Computed values

crystal, space group, observed, theory, result
Pt1 Se1 Y2, No. 63, -, r²SCAN, volumetric mass density 8.03 g/cm³; E_hull (compound itself excluded from the hull) 22 meV atom⁻¹; E_coh per atom 5.80 eV atom⁻¹; DOS at EF 0.64 per eV per atom
Ge1 Mn2 O4, No. 62, "density 4.79 g/cm³ (α, olivine type, X-ray density)", r2SCAN+U, volumetric mass density 4.78 g/cm³; E_hull (compound itself excluded from the hull) -23 meV atom⁻¹
ordered GaSe0.75S0.25, No. 186, -, r2SCAN+D4, volumetric mass density 4.76 g/cm³; E_hull (compound itself excluded from the hull) 8 meV atom⁻¹
Al10 Fe2 Tb1, No. 63, -, r²SCAN, volumetric mass density 4.49 g/cm³; E_hull (compound itself excluded from the hull) -15 meV atom⁻¹; DOS at EF 0.28 per eV per atom
Ag2HgSiSe4, I-4, -, r2SCAN+rVV10, volumetric mass density 6.20 g/cm³; E_hull (compound itself excluded from the hull) 20 meV atom⁻¹; E_coh per atom 3.13 eV atom⁻¹
Ag2 Sc1, No. 139, -, r²SCAN, volumetric mass density 7.78 g/cm³; E_hull (compound itself excluded from the hull) -55 meV atom⁻¹; E_coh per atom 3.55 eV atom⁻¹; DOS at EF 0.37 per eV per atom
Ag2 Ba2 Hf1 Se5, No. 12, -, r2SCAN+rVV10, volumetric mass density 6.71 g/cm³; E_hull (compound itself excluded from the hull) 30 meV atom⁻¹; E_coh per atom 4.56 eV atom⁻¹
Br6 Ir1 Mn1, No. 5, -, r²SCAN, volumetric mass density 5.35 g/cm³; E_hull (compound itself excluded from the hull) 4 meV atom⁻¹; E_coh per atom 2.97 eV atom⁻¹
ordered Sc0.5Ga0.5N, No. 26, -, r²SCAN, volumetric mass density 4.63 g/cm³; E_hull (compound itself excluded from the hull) 200 meV atom⁻¹; E_coh per atom 5.33 eV atom⁻¹
Ag2 Ba3, No. 139, -, r2SCAN+rVV10, volumetric mass density 5.40 g/cm³; E_hull (compound itself excluded from the hull) 16 meV atom⁻¹; E_coh per atom 2.78 eV atom⁻¹; DOS at EF 0.96 per eV per atom
Al2 Ga1 N3, No. 36, -, r2SCAN+rVV10, volumetric mass density 4.29 g/cm³; E_hull (compound itself excluded from the hull) 2 meV atom⁻¹; E_coh per atom 5.51 eV atom⁻¹
O15 Pb5 Ti4 Zr1, No. 35, -, r²SCAN, volumetric mass density 7.73 g/cm³; E_hull (compound itself excluded from the hull) 10 meV atom⁻¹; E_coh per atom 5.82 eV atom⁻¹
Ba1 Pd2 S4, No. 11, -, r2SCAN+rVV10, volumetric mass density 5.16 g/cm³; E_hull (compound itself excluded from the hull) -19 meV atom⁻¹; E_coh per atom 4.34 eV atom⁻¹
Ag3 S4 Ta1, No. 215, -, r²SCAN, volumetric mass density 4.67 g/cm³; E_hull (compound itself excluded from the hull) -20 meV atom⁻¹; E_coh per atom 4.12 eV atom⁻¹
LaPdCd2, Cmcm, -, optB86b-vdW, volumetric mass density 8.53 g/cm³; E_hull (compound itself excluded from the hull) -49 meV atom⁻¹; DOS at EF 0.45 per eV per atom
In3 Se2, No. 166, -, r2SCAN+rVV10, volumetric mass density 6.11 g/cm³; E_hull (compound itself excluded from the hull) 134 meV atom⁻¹; E_coh per atom 3.06 eV atom⁻¹; DOS at EF 0.33 per eV per atom
stannite Cu2HgSnTe4, -, "density 6.81 g/cm³ (tetragonal, calculated from lattice parameters, X-ray diffraction)", r²SCAN, volumetric mass density 6.56 g/cm³; E_hull (compound itself excluded from the hull) 0 meV atom⁻¹; E_coh per atom 2.76 eV atom⁻¹; DOS at EF 0.03 per eV per atom
Ba3 O2, No. 109, -, r²SCAN, volumetric mass density 3.96 g/cm³; E_hull (compound itself excluded from the hull) 64 meV atom⁻¹; E_coh per atom 4.51 eV atom⁻¹; DOS at EF 0.19 per eV per atom
Ag1 B1 Te2, No. 122, -, r²SCAN, volumetric mass density 6.40 g/cm³; E_hull (compound itself excluded from the hull) 174 meV atom⁻¹; E_coh per atom 3.25 eV atom⁻¹
O6 Sb1 Sc1 Sr2, No. 14, O6 Sb1 Sc1 Sr2 (tetragonal): density 5.49 g/cm³, r²SCAN, volumetric mass density 5.58 g/cm³; E_hull (compound itself excluded from the hull) -94 meV atom⁻¹; E_coh per atom 5.69 eV atom⁻¹
Cu1 In1 S5 Zn3, No. 20, -, r²SCAN, volumetric mass density 4.39 g/cm³; E_hull (compound itself excluded from the hull) 5 meV atom⁻¹; E_coh per atom 3.39 eV atom⁻¹
langasite-type Ba3Ga3NbSi2O14, -, -, r²SCAN, volumetric mass density 5.03 g/cm³; E_hull (compound itself excluded from the hull) -14 meV atom⁻¹; E_coh per atom 5.93 eV atom⁻¹
Fe5Co, P4/mmm, -, r²SCAN, volumetric mass density 8.09 g/cm³; E_hull (compound itself excluded from the hull) 1 meV atom⁻¹; E_coh per atom 4.76 eV atom⁻¹; DOS at EF 0.53 per eV per atom
CaGd2O4, Fd-3m, -, r²SCAN, volumetric mass density 6.03 g/cm³; E_hull (compound itself excluded from the hull) 78 meV atom⁻¹; E_coh per atom 6.57 eV atom⁻¹
N4 Sc1 Ti4, No. 87, -, r²SCAN, volumetric mass density 4.94 g/cm³; E_hull (compound itself excluded from the hull) 38 meV atom⁻¹; E_coh per atom 6.48 eV atom⁻¹; DOS at EF 0.32 per eV per atom
Cs1 O8 P3, No. 2, -, r2SCAN+rVV10, volumetric mass density 3.01 g/cm³; E_hull (compound itself excluded from the hull) 46 meV atom⁻¹; E_coh per atom 5.11 eV atom⁻¹
Li5 O8 Si2 V1, No. 5, -, r2SCAN+U, volumetric mass density 2.67 g/cm³; E_hull (compound itself excluded from the hull) 57 meV atom⁻¹
Y2SnTe4, C2/m, -, r2SCAN+rVV10, volumetric mass density 5.46 g/cm³; E_hull (compound itself excluded from the hull) 55 meV atom⁻¹; E_coh per atom 4.40 eV atom⁻¹
orthorhombic La2Ti2O7, No. 36, "La2Ti2O7 (monoclinic layered perovskite, P21): density 5.78 g/cm³ (theoretical density from unit cell)", r²SCAN, volumetric mass density 5.78 g/cm³; E_hull (compound itself excluded from the hull) 7 meV atom⁻¹; E_coh per atom 7.01 eV atom⁻¹
Cs3 F7 Ni2, No. 139, -, r2SCAN+U, volumetric mass density 5.31 g/cm³; E_hull (compound itself excluded from the hull) 28 meV atom⁻¹
Cu1 Ni1 Zr2, No. 11, -, r²SCAN, volumetric mass density 7.43 g/cm³; E_hull (compound itself excluded from the hull) 15 meV atom⁻¹; E_coh per atom 5.26 eV atom⁻¹; DOS at EF 0.59 per eV per atom
Ni1 O4 W1, No. 13, -, r²SCAN, volumetric mass density 8.00 g/cm³; E_hull (compound itself excluded from the hull) -60 meV atom⁻¹